Formula; System; Method; Remark; Result
pristine m-HfO2(-111) surface; "band of the Si-Cl stretch of Cl bonded to Hf and Si (mixed with the symmetric Si-Cl stretch of Cl bonded to Si; skeletal bend at Si bonded to three Cl and O; one mode per cell) at the reacting site after the step SiCl4 → SiCl3* + Cl*, cell area 1.3 nm²"; r2SCAN+rVV10; "such values missed their lab check in r2SCAN+rVV10; the product may have lower forms"; harmonic frequency 485 1/cm
Si-terminated MnP-type RhSi(011) with one Si atom replaced by Nb at a depth of 2.6 Å; b < a < c setting; rev-vdW-DF2; this method missed its lab check on pure metals; E_sub (Nb replacing Si, solid Nb and Si as references) 1.42 eV
GaN(10-10), with one NH2 on each top Ga and one H on each top N, after replacing 6.1 NH2 per nm² by Br; reaction NH2(surface) + 1/2 Br2(g) → Br(surface) + 1/2 N2(g) + H2(g), 0.99 nm² cell; r2SCAN+rVV10; not checked against measurements; coverage-averaged reaction energy, 0 → this coverage -0.41 eV
(2×1)-reconstructed Si(100) surface with each dimer atom capped by one F; "C atom (in C9H17N2Zr; bonded to H, 2 C and Zr; one of 5 alike) of reacted ZrCp(NMe2)3 (split into C9H17FN2Zr (with F from the slab, on F) and C2H6N (on Si)), θ = 0.85 nm⁻²"; HSE06 ΔSCF on r2SCAN+rVV10 geometries; "not checked against measurements; other products may be lower"; C 1s CLS vs. gaseous ZrCp(NMe2)3 (C bonded to H, 2 C and Zr) 0.34 eV
amorphous Ga-Zn oxide (Ga:Zn = 1:2); O atom (bonded to 1 Ga and 2 Zn at 1.80 to 1.97 Å), defect-free, quenched sample 6; r2SCAN with semicore states; "such values missed their lab check; a learned potential made the glass"; nuclear quadrupole coupling constant C_Q of ¹⁷O 4.84 MHz
an O vacancy near the interface of HfO2/SiO2 on Si(001); 0.8 Å into the amorphous SiO2 from interface 3, the second interface of SiO2 with HfO2, at a site bonded to 2 Hf + 1 Si; HISS; "one site in one model; the defect moves or rebonds away from this site; not converged with the cell's size; the same calculation in HSE06 missed its lab check"; Et − Ev (+2/0), Si 0.03 eV
InP (space group F-43m) doped with 6.1×10²⁰ cm⁻³ Pb occupying 3.12% of the In sublattice; periodically repeated neutral impurity, at the pure host's r2SCAN+rVV10 lattice constants, SOC not included; TASK on r2SCAN geometries; not checked against measurements; "ΔE_VBM (doped minus undoped, host cores aligned) -0.004 eV; unfolded spectral weight of the valence band maximum 99 %; VBM weight on Pb 0.6 %; spin splitting at the top of the valence band (E_minority − E_majority) 0.030 eV"
AlN; Zr incorporated on the Al sublattice next to Y incorporated on the Al sublattice, charge -1, spin 1, about Cs symmetry, nucleus: Al with 4 N at 1.88 to 1.90 Å, 5.41 Å from the atom with the most spin, mean of 2 alike; DD-PBE0 on HSE06 geometries; sensitive to the k-mesh; "²⁷Al nuclear quadrupole coupling constant (NQCC) 1.71 MHz; atomic spin population (Voronoi partitioning) 0.002 electrons"